Computed values

## clean (100)-oriented TiN surface, bis(ethylbenzene)molybdenum adsorbed on a full inhibitor layer of butanal (bound by butanal → C4H7O* + ½ H2; 5.6 per nm²), cell footprint 1.78 nm²
rev-vdW-DF2//r2SCAN+rVV10 results
remark: not checked against measurements; its electronic state is in doubt
molecular adsorption energy (negative if bound): -0.58 eV

## Al (aluminium) (space group Fm3̄m), freestanding 2.99 nm (100) film, 15 monolayers
PBEsol on rescaled r2SCAN geometries results
remark: not checked against measurements
excess energy over the bulk crystal (0 K): 0.073 eV/atom
excess energy per nominal surface area (0 K): 1.09 J/m²

## RhAl (rhodium aluminide) (space group Pm3̄m), migration of the F interstitial, at the highest-energy saddle point for 3D diffusion, F coordinated by 3 Al and 2 Rh
r2SCAN results
vibrational energy ħω of F in the fixed host (lower of two modes across the path): 54 meV
vibrational energy ħω of F in the fixed host (higher of two modes across the path): 66 meV

## InGaZnO₄ quenched into the amorphous state at 270 K ps⁻¹, Ga atom (bonded to 4 O; 3.67 Å from the defect) at an O vacancy (charge 0; the missing O was bonded to 3 In and 1 Ga; nearest metals In at 1.5 Å, In at 2.1 Å, In at 2.4 Å, Ga at 2.8 Å and In at 3.7 Å)
HSE06 on r2SCAN geometries results
remark: such values missed their lab check; a learned potential made the glass
quadrupole coupling C_Q of ⁷¹Ga: -10.5 MHz

## amorphous Si3N4 with 4.3 NH2 and 4.3 NH per nm², reaction N-H* + Si2Cl6 → N-Si(SiCl3)Cl2* + HCl, 1.16 nm² cell
r2SCAN+rVV10 results
remark: one patch of a glass that a learned potential made; the slab has a lower form
Bader charge of the reacting H atom at the transition state: 0.49 e
Bader charge of the reacting Si atom at the transition state: 2.38 e
Bader charge of the reacting Cl atom at the transition state: -0.76 e

## Si(100)-(2×1), with one H on each dimer atom versus methylated amorphous SiO2 (a model of SiOCH), with 2.8 Si-CH3 and 1.4 OH per nm², initial uptake of tricarbonyl(2,3-dimethylbutadiene)ruthenium with no inhibitor, at 10 Pa precursor
transition-state theory on rev-vdW-DF2//r2SCAN+rVV10 (no better than guessing on published processes) results
remark: this method missed its lab check on sticking probabilities; first steps on ideal surfaces, not a film's selectivity; one patch of a glass that a learned potential made; the limits are for a further step that takes 1 s or no time; the slab may have a lower form; this approach missed its lab check on selectivity; uptake on SiOCH may be too low
lower limit of log10 of the uptake rate on H-terminated Si over that on SiOCH (250 °C): -3.1
lower limit of log10 of the uptake rate on H-terminated Si over that on SiOCH (350 °C): -2.2
upper limit of log10 of the uptake rate on H-terminated Si over that on SiOCH (250 °C): -0.7
upper limit of log10 of the uptake rate on H-terminated Si over that on SiOCH (350 °C): 0.2

## bare monoclinic ZrO2(-111), etch step *Zr + *OH + HCl(g) → *Zr-Cl + H2O(g) (HCl turning OH into H2O; once the site has reacted with 1 HCl), 1.33 nm² cell
HSE06-D3(BJ)//r2SCAN+rVV10 results
remark: not checked against measurements; other bonds change too
reaction energy (from the separated reactants to the separated products): -0.39 eV
reaction energy (from the separated reactants to the separated products, at the best site found): -0.46 eV
desorption energy of the gaseous product: 0.62 eV

## reaction Si2H6* → 2 SiH3* on Si-terminated CoSi2(111) precovered with 16.1 Si per nm², 1.12 nm² of surface per periodic cell
RPBE//rev-vdW-DF2 results
remark: not checked against measurements
reaction energy (each species adsorbed separately): -1.07 eV

## AlMe2(OiPr) adsorbed on bare Mo(110), molecular adsorption, coverage 0.89 nm⁻²
r2SCAN+rVV10 results
remark: at best metastable, as a reacted form is lower in r2SCAN+rVV10
shortest bond from adsorbate Al to surface Mo: 2.66 Å
shortest bond from adsorbate C to surface Mo: 2.42 Å
shortest bond from adsorbate O to surface Mo: 2.22 Å
shortest bond from adsorbate H to surface Mo: 2.15 Å
largest change in Al-O bond length on adsorption: 0.188 Å
largest change in Al-C bond length on adsorption: 0.133 Å

## charge-compensated La/Gd co-doped polar orthorhombic Hf₀.₅Zr₀.₅O₂ (Pca2_1) with La on 3.12% and Gd on 3.12% of cation sites and vacancies on 1.56% of O sites, σ = 0, single SQS configuration, Hf₁₅Zr₁₅LaGdO₆₃
r2SCAN+rVV10 results
remark: not checked against measurements; 4f levels left out
calculated band gap (counting any defect levels): 3.87 eV

## breakdown of Co(CO)₄ already adsorbed on cobalt (0001) into Co(CO)₃* and CO*
r2SCAN+rVV10//rev-vdW-DF2 results
remark: the same calculation in rev-vdW-DF2 missed its lab check; it probably has a faster way to split; further bonds break past the saddle
energy of the transition state relative to the gas-phase reactant: -3.35 eV

## wurtzite-type AlN with lithium substituted on 2.08% and titanium on 4.17% of the cation sites, σ = 0, single SQS configuration, Al₄₅Ti₂LiN₄₈
LDA results
longitudinal sound speed along c at open circuit: 10.48 km/s

## m-hafnium(IV) oxide, Ta interstitial, M_tot = 1 μ_B at q = +2, M_tot = 0 μ_B at q = +1
HSE06 results
remark: the host also self-traps holes; such values missed their lab check
emission width at 0 K (hole capture at charge +1): 0.45 eV

## gaseous SiI3N(C(CH3)(NCH3))(CH3), 10 Pa partial pressure, N₂ buffer gas at 100 Pa
unimolecular rate theory on ωB97M-V//PBE0-D3(BJ) results
remark: this method missed its lab check on main-group rates; faster routes may be missing
log10 of an upper bound on the total one-step unimolecular decomposition rate in s⁻¹ (100 °C): -19.1
log10 of an upper bound on the total one-step unimolecular decomposition rate in s⁻¹ (200 °C): -11.3
log10 of an upper bound on the total one-step unimolecular decomposition rate in s⁻¹ (300 °C): -6.2
log10 of an upper bound on the total one-step unimolecular decomposition rate in s⁻¹ (400 °C): -2.7
temperature at which an upper bound on the total one-step unimolecular decomposition rate reaches 0.01 s⁻¹: 425 °C

## elementary step TiF₄* + AlCl₂* → AlCl₂F* + TiF₃* on Al-terminated Al₃Ti(110)
RPBE//rev-vdW-DF2 results
remark: this method puts whole depositions too far uphill
reaction energy (each species adsorbed separately): 0.35 eV

## Os (osmium) (space group P6₃/mmc), Si solute atom at an Os lattice site near the I2 SF on (0001)
r2SCAN results
Bader charge of Si (on the site nearest the fault plane): 0.50 e
distance from Si to its nearest atom (on the site nearest the fault plane): 2.705 Å
Bader charge of Si (far from the fault): 0.61 e
distance from Si to its nearest atom (far from the fault): 2.669 Å
relaxation volume (far from the fault): -1.1 Å³

## hawleyite (cadmium monosulfide), C replacing S
DD-RSH-CAM results
distance from the C atom to its nearest neighbour, Cd (charge 0): 2.27 Å
displacement of the C atom from the lattice site (charge 0): 0.11 Å
distance from the C atom to its nearest neighbour, Cd (charge -1): 2.20 Å
displacement of the C atom from the lattice site (charge -1): 0.10 Å
distance from the C atom to its nearest neighbour, Cd (charge -2): 2.15 Å
displacement of the C atom from the lattice site (charge -2): 0.02 Å

## gas-phase ion-pair formation e⁻ + Hdmae → CH2NMe2⁺ + CH2OH⁻ + e⁻, parent molecule: 2-dimethylaminoethanol
B2GP-PLYP-D3(BJ)//ωB97X-D3(BJ) results
remark: not checked against measurements
thermochemical threshold energy at 0 K: 9.05 eV

## formation of [VO(C₆H₇O₇)(OH)(H₂O)]⁺ from [VO₂(H₂O)₄]⁺ and C₆H₈O₇ in water with loss of 3 H₂O, ligand, in any protonation state: citrate
r2SCAN-D4/SMD//B3LYP-D4 with no outer waters results
remark: not checked against measurements, and ωB97M-V/SMD's mean absolute error on binding constants is 8.1 log units
log10 of the equilibrium constant at 25 °C: 5.5

## gaseous Ga(Me-amd), name: (N,N'-dimethylacetamidinato)gallium
binary-encounter-Bethe (BEB) theory on Hartree-Fock orbitals with an ωB97M-V threshold results
remark: not checked against measurements
total electron-impact ionization cross section at 8 eV: 0.0926 Å²
total electron-impact ionization cross section at 10 eV: 0.866 Å²
total electron-impact ionization cross section at 12 eV: 1.68 Å²
total electron-impact ionization cross section at 15 eV: 3.20 Å²
total electron-impact ionization cross section at 20 eV: 6.60 Å²
total electron-impact ionization cross section at 30 eV: 11.8 Å²

## all-amorphous Al₂O₃-on-In₃GaZn₂O₈ stack, Zn atom (bonded to 3 O at 1.86 to 2.05 Å; 2.5 Å from the defect's centre; 1.9 Å into the amorphous In3GaZn2O8 from the interface) at an O vacancy with added F (charge +1; 2.6 Å into the amorphous In3GaZn2O8 from the interface) in a stack
r2SCAN ΔSCF on HSE06 geometries results
remark: atoms' shifts narrowly missed their lab check; one small model of the interface
core-level Zn 2p binding-energy shift (relative to the same atom without the defect): 0.68 eV

## ZnO (zinc monoxide), missing Zn atom, charge -1, spin 1/2, about Cs symmetry, nucleus: Zn with 4 O at 1.92 to 2.01 Å, 2.01 Å from the atom with the most spin
DD-PBE0 on HSE06 geometries results
quadrupole coupling eQVzz/h of ⁶⁷Zn: 16.5 MHz
net spin on the atom (in its Voronoi cell): 0.009 electrons

## a single Ir adatom at a B step (with a triangular microfacet), with Mg in every second site of its edge, of Ir(111)
RPBE results
remark: the same calculation in r2SCAN+rVV10 missed its lab check on barriers; the adatom is metastable, as it's lower once it enters or rearranges the surface; the added element's arrangement is assumed
hopping barrier on the upper terrace: 0.438 eV
hopping barrier along the step's foot: 0.737 eV
barrier for descending the step by a hop, from its upper edge: 1.055 eV
Ehrlich-Schwoebel barrier by a hop (descent saddle less terrace saddle): 0.266 eV
barrier for descending the step by exchange, from its upper edge: 0.438 eV
Ehrlich-Schwoebel barrier by exchange (descent saddle less terrace saddle): -0.350 eV

## a free-standing (110) film of 7 cation layers cut from zinc blende (F-43m) AlN, indexed on a 4.4 × 4.4 × 4.4 Å cell, bare
r2SCAN+rVV10 results
remark: not checked against measurements
mean cation Bader charge in cation layer 1 (counted from the surface, mean of both faces): 2.35 e
mean cation Bader charge in cation layer 2 (counted from the surface, mean of both faces): 2.41 e
mean cation Bader charge in cation layer 3 (counted from the surface, mean of both faces): 2.40 e
mean cation Bader charge in cation layer 4 (counted from the surface, mean of both faces): 2.40 e